{"compound": "hydrogen-passivated Ge(100)-2×1 surface with one hydrogen atom on each dimer atom", "system": "etch step (*Ge)2(*GeH)GeF + HCl(g) → (*Ge)(*GeH)GeClF + *GeH (HCl breaking the Ge-Ge back bond), 1.28 nm² cell", "method": "r²SCAN+rVV10", "length of the new Ge-Cl bond in the product [Å]": 2.18, "length of the new Ge-H bond in the product [Å]": 1.54}